First-principles data

harmonic transition-state theory on rev-vdW-DF2 predicts that the reaction N2H4* → NH2NH* + H* on Ru(0001) precovered with 1.3 cod per nm² (1.59 nm² cell, cod: 1,5-cyclooctadiene) (remark: this method missed its lab check on clean surfaces' barriers) has a decadic logarithm of the forward rate coefficient in s⁻¹ at 200 °C of 7.1, a decadic logarithm of the forward rate coefficient in s⁻¹ at 300 °C of 8.2, a decadic logarithm of the forward rate coefficient in s⁻¹ at 400 °C of 9.0 and a log10 of the reverse rate coefficient in s⁻¹ per surface site at 300 °C, for unit coverages of the reacting species of 0.6.
harmonic transition-state theory on rev-vdW-DF2 predicts that the surface step Ir(acac)3* → Ir(CH₃C(O)CC(CH₃)O)(acac)2* + H* on a slab of Ir(211) carrying 5.5 preadsorbed O atoms per nm² (1.82 nm² cell, acac: acetylacetonate) (remark: this method missed its lab check on clean surfaces' barriers; the layer rearranges into a higher form than its reference, and a lower one may exist; the search may have missed a lower arrangement of the layer; may be too fast, as any rise to the separated fragments isn't counted) has a decadic logarithm of the forward rate coefficient in s⁻¹ at 200 °C of 2.4, a decadic logarithm of the forward rate coefficient in s⁻¹ at 300 °C of 4.3 and a decadic logarithm of the forward rate coefficient in s⁻¹ at 400 °C of 5.7.